First-principles data

compound  space group  system  method  remark  result
Ti5Ge3  P63/mcm  Cd substituting for Ge, 1 in 12  DFT (PBEsol)  -  electronic DOS in a window of about ±0.4 eV centered on the Fermi energy 0.761 states/eV per atom
MgZn2WO6  R3, rhombohedral  neutral H at an interstitial site, 40-atom cell, from the pure elements  r2SCAN meta-GGA  doubtful  ΔE_f 0.9 eV